amorphous HfO2 with 6.7 OH per nm², reaction C4H11O3Si* + H2O → Si(nBu)(OH)3 + OH* at a full inhibitor layer of butyltrihydroxysilane (bound by Si(nBu)(OH)3 + OH* → SiC4H11O3* + H2O; 4.2 per nm²), 1.19 nm² cell, gas at 10 Pa; transition-state theory on r2SCAN+rVV10 (remark: this method missed its lab check on layers' densities and losses; a higher saddle may lie on the way; a lower path may exist; one patch of a glass that a learned potential made; the reference surface relaxed to a lower form); Arrhenius parameter E_a for the rate constant from the adsorbed state at 250 °C: 1.00 eV; log10 of the attempt frequency for reaction from the adsorbed state in s⁻¹ at 250 °C: 12.3; log10(k/s⁻¹) from the adsorbed state at 250 °C: 2.7; log10(k_rev/s⁻¹) at 250 °C: 9.5; log10 of the fraction of impinging molecules that react at 250 °C: -7.5